First-principles data

r²SCAN predicts that orthorhombic EuEr$_2$S$_4$ (Pnma) has a ⟨V$_{Bader}$⟩(Eu) of 20.0 Å³, a ⟨V$_{Bader}$⟩(Er) of 14.8 Å³ and a ⟨V$_{Bader}$⟩(S) of 28.8 Å³.
r²SCAN gives monoclinic LaIrAuSn$_2$ (P2$_1$/m) an ε$_2$^inter(0.5 eV) of 42, an ε$_2$^inter(0.75 eV) of 33, an ε$_2$^inter(1 eV) of 26, an ε$_2$^inter(1.25 eV) of 26, an ε$_2$^inter(1.5 eV) of 19 and an ε$_2$^inter(2 eV) of 13.
r²SCAN gives tetragonal Mg$_3$IrPd$_2$ (P4/mmm) a minimum magnesium–iridium bond distance d$_{min}$ of 2.67 Å and a minimum magnesium–palladium bond distance d$_{min}$ of 2.71 Å.
r²SCAN gives Ag6AlSb (P4/mmm) a CIELAB lightness L* of 84, an a* coordinate in CIELAB color space of 5, a CIE b* of 4 and a CIELAB chroma of 6.
r2SCAN+U gives bilayer manganite Sr$_2$LaMn$_2$O$_7$ an atomic volume of 13 Å³ per atom.
r2SCAN+U predicts that natrochalcite-type Co2H3Mo2NaO10 has an atomic volume of 11 Å³ per atom.
r²SCAN gives Ba2PtInO6 (R-3m) a Fermi-level density of states g(E$_F$) in the presence of SOC of 0.33 per eV per atom.
HSE gives trigonal RbNaHgF$_6$ (P312) a calculated minimum direct band gap of 3.43 eV and a calculated E$_g$ (with SOC) of 2.51 eV.
r²SCAN predicts that orthorhombic Ag$_5$F (Cmmm) has a CIELAB lightness L* of 79, an a* coordinate in CIELAB color space of 7, a CIE b* of 18 and a CIELAB chroma of 19.
r²SCAN gives SnTa4Se8 (P63/mmc) a 5s orbital population per Sn atom (occupied states) of 1.9, a normalized first moment of the occupied Sn 5s projected density of states about E$_F$ of -6.19 eV, a 5p orbital population per Sn atom (occupied states) of 1.6, a 5d orbital population per Ta atom (occupied states) of 4.0, a normalized first moment of the occupied Ta 5d projected density of states about E$_F$ of -2.82 eV and a 4p orbital population per Se atom (occupied states) of 4.4.
r²SCAN predicts that orthorhombic Cr$_2$Co$_3$Ni$_3$ (Pmmm) has a CIELAB lightness L* of 87, an a* coordinate in CIELAB color space of -2, a CIE b* of 2 and a CIELAB chroma of 3.
r²SCAN gives monoclinic Na$_3$Cd$_2$TcO$_6$ (C2/m) a m*$_{DOS}$ (electrons) of 7.7 m_e, an electron effective density of states (Nc) at 300 K of 5.4e+20 cm^-3, a spacing of the two lowest conduction bands in the spin channel of the CBM of 0.79 eV, a valence-band hole effective mass of 4.1 m_e, a hole DOS effective mass of 8.1 m_e and a hole effective density of states (Nv) at 300 K of 5.8e+20 cm^-3.
r²SCAN predicts that cubic ZrRhIrSn (F$\bar{4}$3m) has an intensity reflection coefficient at 450 nm of 47 %, an intensity reflection coefficient at 550 nm of 42 %, an intensity reflection coefficient at 633 nm of 43 % and an intensity reflection coefficient at 650 nm of 42 %.
r2SCAN+U predicts that MnAlCrO4 (Imma) has a hole effective mass along the a axis of 0.80 m_e, a hole effective mass along the c axis of 1.6 m_e and a hole mass along the b-axis of 5.6 m_e.
r²SCAN gives La2Cu6P3 (P-62m) a real part of the dielectric constant at a wavelength of 633 nm of 6.9 and an imaginary part of the dielectric function at 633 nm of 14.
r²SCAN gives KNaPbF6 (P-31c) a m*$_{DOS}$ (electrons) of 1.2 m_e, an electron effective density of states (Nc) at 300 K of 3.5e+19 cm^-3, an energy separation to the next conduction band of 0.20 eV, a valence-band hole effective mass of 48 m_e, a hole DOS effective mass of 38 m_e and a hole effective density of states (Nv) at 300 K of 5.9e+21 cm^-3.
r²SCAN gives tetragonal MgTiIn$_2$ (P4/mmm) a ⟨V$_{Bader}$⟩(Mg) of 6.5 Å³, a ⟨V$_{Bader}$⟩(Ti) of 15.5 Å³ and a ⟨V$_{Bader}$⟩(In) of 29.6 Å³.
r²SCAN predicts that Y5P4Se (C2/m) has a ratio of absorption cross-section to particle volume for a small sphere suspended in water at wavelengths of 400 to 700 nm of 9.6 μm²/μm³ and a ratio of absorption cross-section to particle volume for a small sphere suspended in water at wavelengths of 700 to 1350 nm of 11 μm²/μm³.
r²SCAN gives tetragonal Rh$_2$HfGa (P4/mmm) a ΔE$_f$ of -0.9 eV atom⁻¹.
r²SCAN predicts that TaNb2Mn (P4/mmm) has a ΔE$_f$ of 0.1 eV atom⁻¹.
r2SCAN+U predicts that MgNiTiO(PO4)2 (Pnma) has an atomic volume of 12 Å³ per atom.
r2SCAN+rVV10 predicts that triclinic C$_6$HCl$_4$NO$_2$ (P$\bar{1}$) has a 2p orbital population per C atom (occupied states) of 2.4, an occupied C 2p band centre relative to the VBM of -5.23 eV, a 1s orbital population per H atom (occupied states) of 0.6, an occupied H 1s band centre relative to the VBM of -5.68 eV, a 2p orbital population per O atom (occupied states) of 4.3 and an occupied O 2p band centre relative to the VBM of -4.12 eV.
HSE gives triclinic NiNb$_2$O$_6$ (P$\bar{1}$) a calculated E$_{gap}$ of 4.1 eV. In experiments on NiNb2O6 (columbite-type orthorhombic, Pbcn), the band gap is 2.2 eV.
r²SCAN predicts that CsV2OS2 (P4/mmm) has a ΔE$_f$ of -1.8 eV atom⁻¹.
r2SCAN+U predicts that monoclinic NaUI$_4$Cl$_2$ (C2) has a magnitude of e²qQ/h at the Cl site of 12.4 MHz and a maximum chlorine nuclear quadrupole resonance (NQR) frequency of 6.21 MHz.
r²SCAN gives orthorhombic BiNpPuO$_2$ (Cmcm) an atomic volume of 21 Å³ per atom.
r²SCAN gives orthorhombic Sc$_3$NiB$_7$ (Cmcm) a plasma frequency of 2.92 eV, an RMS Fermi velocity of 3.32 ×10⁵ m/s, a figure of merit ρ$_{0λ}$ of 20.1 ×10⁻¹⁶ Ω m², a lowest free-carrier plasma energy of 1.93 eV, a maximum plasma energy ħω_p of 4.21 eV and an electrical resistivity times electron mean free path (ρ·λ) for transport along the best axis of 10.1 ×10⁻¹⁶ Ω m².
r²SCAN predicts that tetragonal HfZrAu (I4mm) has a bulk modulus of 133 GPa.
r²SCAN predicts that orthorhombic MgHf$_3$N (Cmcm) has a ΔE$_f$ of -0.7 eV atom⁻¹.
r2SCAN+rVV10 gives triclinic C$_{11}$H$_{16}$ClN$_3$O$_6$S$_2$ (P$\bar{1}$) a minimum hydrogen–nitrogen bond distance d$_{min}$ of 1.01 Å, a minimum carbon–hydrogen bond distance d$_{min}$ of 1.08 Å, a minimum carbon–nitrogen bond distance d$_{min}$ of 1.35 Å, a nearest-neighbour C–C distance of 1.38 Å, a minimum carbon–oxygen bond distance d$_{min}$ of 1.43 Å and a minimum oxygen–sulfur bond distance d$_{min}$ of 1.44 Å.
r²SCAN predicts that Co2MnSn (Fm-3m) has a plasma frequency of 5.20 eV, an RMS Fermi velocity of 5.98 ×10⁵ m/s, a figure of merit ρ$_{0λ}$ of 11.8 ×10⁻¹⁶ Ω m² and a transport spin polarization P$_t$ of 86 %.
r2SCAN+U predicts that triclinic CaV$_4$O$_4$(PO$_4$)$_4$ (P$\bar{1}$) has a ΔE$_f$ of -2.5 eV atom⁻¹.